Simulation summary

* pristine (110) surface of rutile SnO2, ordered monolayer of the sulfonic acid C10H5F17O3S (R-SO3H → RSO3* + H*, R = 1H,1H,2H,2H-perfluorodecyl, H* on a surface anion): optB88-vdW on rev-vdW-DF2 geometries (remark: not checked against measurements; sensitive to the slab's thickness; a small difference, which magnifies errors) reaction energy ΔEr per molecule inserted into the monolayer (from 1.86 to 2.33 molecules/nm², negative if downhill) -4.5 eV, reaction energy ΔEr per molecule inserted into the monolayer (from 2.33 to 3.11 molecules/nm², negative if downhill) -2.1 eV
* clean Al(111), ordered monolayer of the sulfonic acid C10H5F17O3S (R-SO3H → RSO3* + ½ H2, R = 1H,1H,2H,2H-perfluorodecyl): r2SCAN+rVV10 on rev-vdW-DF2 geometries (remark: not checked against measurements; a thicker slab binds a little more weakly; a small difference, which magnifies errors) reaction energy ΔEr per molecule inserted into the monolayer (from 2.42 to 2.90 molecules/nm², negative if downhill) -2.9 eV, reaction energy ΔEr per molecule inserted into the monolayer (from 2.90 to 3.63 molecules/nm², negative if downhill) -4.0 eV
* pristine (110) surface of rutile TiO2, ordered monolayer of the alcohol C10H5F17O (R-OH → RO* + H*, R = 1H,1H,2H,2H-perfluorodecyl, H* on a surface anion): optB88-vdW on rev-vdW-DF2 geometries (remark: not checked against measurements; sensitive to the slab's thickness; a small difference, which magnifies errors; at one density or more, protons moved, so the layer isn't quite the equation's product) reaction energy ΔEr per molecule inserted into the monolayer (from 2.61 to 3.49 molecules/nm², negative if downhill) -2.7 eV
* unpassivated (010) face of β-Ga2O3, ordered monolayer of the alcohol C12H26O (R-OH → RO* + H*, R = dodecyl, H* on a surface anion): BEEF-vdW on rev-vdW-DF2 geometries (remark: not checked against measurements; the uncoated surface has a lower, rebuilt form; a small difference, which magnifies errors) reaction energy ΔEr per molecule inserted into the monolayer (from 2.91 to 4.37 molecules/nm², negative if downhill) -1.7 eV
* clean Rh(111), ordered monolayer of the alcohol C4H10O (R-OH → RO* + ½ H2, R = butyl): BEEF-vdW on rev-vdW-DF2 geometries (remark: not checked against measurements; a small difference, which magnifies errors) reaction energy ΔEr per molecule inserted into the monolayer (from 4.02 to 4.60 molecules/nm², negative if downhill) 0.4 eV, reaction energy ΔEr per molecule inserted into the monolayer (from 4.60 to 5.36 molecules/nm², negative if downhill) 0.6 eV
* bare AlN(10-10), ordered monolayer of the sulfonic acid C8H18O3S (R-SO3H → RSO3* + H*, R = octyl, H* on a surface anion): rev-vdW-DF2 (remark: not checked against measurements; a small difference, which magnifies errors) reaction energy ΔEr per molecule inserted into the monolayer (from 2.59 to 3.24 molecules/nm², negative if downhill) -5.9 eV, reaction energy ΔEr per molecule inserted into the monolayer (from 3.24 to 4.32 molecules/nm², negative if downhill) -3.0 eV
* hydroxylated wurtzite ZnO(0001), with 5.6 bridging OH per nm², ordered monolayer of the aminosilane C10H17NSi (O-H* + R-SiMe2(NMe2) → O-SiMe2R* + HNMe2, R = phenyl): rev-vdW-DF2 (remark: not checked against measurements; the polar slab has an unscreened field; a small difference, which magnifies errors; at one density or more, includes a rearrangement of the surface) reaction energy ΔEr per molecule inserted into the monolayer (from 2.22 to 2.77 molecules/nm², negative if downhill) -0.5 eV
* adsorbate-free NiAl(110), ordered monolayer of the phosphonic acid C10H6F17O3P (R-PO(OH)2 → RPO3* + H2, R = 1H,1H,2H,2H-perfluorodecyl): BEEF-vdW on rev-vdW-DF2 geometries (remark: not checked against measurements; a small difference, which magnifies errors) reaction energy ΔEr per molecule inserted into the monolayer (from 2.47 to 2.89 molecules/nm², negative if downhill) -3.4 eV, reaction energy ΔEr per molecule inserted into the monolayer (from 2.89 to 3.46 molecules/nm², negative if downhill) -2.8 eV